Calculated properties

A neutral oxygen interstitial (Oᵢ) in tetragonal palladous oxide (32 atoms per supercell) was studied in DFT (PBE), where its largest atomic shift in the host crystal equals 0.262 angstrom.
Within r2SCAN meta-GGA, a neutral B interstitial in Na3BN2 (P21/c) (24-atom cell) is found to have a largest atomic shift in the host crystal of 1.182 angstrom.
A neutral sulfur interstitial (Sᵢ) in trigonal SnPtS₂Se₂ (P3̄m1) (24 atoms per supercell) was studied in PBE+D3(BJ), where its largest atomic shift in the host crystal equals 0.483 angstrom.
Within DFT (PBE), a neutral nitrogen interstitial (Nᵢ) in hexagonal Nb₃CN₂ (P6̄m2) (24 atoms per supercell) is found to have a largest atomic shift in the host crystal of 0.427 angstrom.
A neutral Li interstitial in Sr2HfZrO6 (C2/m) (30-atom cell) was studied in DFT (PBEsol), where its largest atomic shift in the host crystal equals 0.391 angstrom.
A neutral tin interstitial (Snᵢ) in tetragonal Sn₂CGe (P4̄m2) (32 atoms per supercell) was studied in DFT (PBE), where its largest atomic shift in the host crystal equals 1.691 angstrom.
A neutral iron monovacancy (V_Fe) in rhombohedral NiFeSb (R3m) (24 atoms per supercell) was studied in r2SCAN meta-GGA, where its largest atomic shift in the host crystal equals 0.087 angstrom.
The neutral hydrogen interstitial (Hᵢ) in orthorhombic BaSrTiSnO₆ (Pmm2) (30 atoms per supercell) was studied in DFT-LDA, where its largest atomic shift in the host crystal equals 0.234 angstrom.
Within DFT (PBE), the neutral hydrogen interstitial (Hᵢ) in cubic tungstia (32 atoms per supercell) is found to have a largest atomic shift in the host crystal of 0.005 angstrom.
The neutral lithium interstitial (Liᵢ) in monoclinic Ga₂S₂Se (Cc) (30 atoms per supercell) was studied in DFT (PBEsol), where its largest atomic shift in the host crystal equals 0.307 angstrom.
The neutral copper interstitial (Cuᵢ) in tetragonal CdZn₂S₂Se (I4̄m2) (30 atoms per supercell) was studied in r2SCAN meta-GGA, where its largest atomic shift in the host crystal equals 0.093 angstrom.
A neutral phosphorus interstitial (Pᵢ) in orthorhombic NbPS (Immm) (30 atoms per supercell) was studied in r2SCAN meta-GGA, where its largest atomic shift in the host crystal equals 1.111 angstrom.
Within DFT (PBEsol), a neutral nitrogen interstitial (Nᵢ) in rhombohedral ordered Zr₀.₅Ti₀.₅N (R3̄m) (28 atoms per supercell) is found to have a largest atomic shift in the host crystal of 0.651 angstrom.
The neutral nitrogen interstitial (Nᵢ) in tetragonal Ti₂Ag (I4/mmm) (27-atom supercell at +2% (001) epitaxial strain) was studied in DFT (PBEsol), where its largest atomic shift in the host crystal equals 0.305 angstrom.
Within DFT (PBEsol), a neutral O vacancy (site 1 of 2) in ScGe2NbO8 (I-4) (24-atom cell) is found to have a largest atomic shift in the host crystal of 0.289 angstrom.
The neutral copper interstitial (Cuᵢ) in common salt (NaCl) (32 atoms per supercell) was studied in DFT (PBEsol), where its largest atomic shift in the host crystal equals 0.325 angstrom.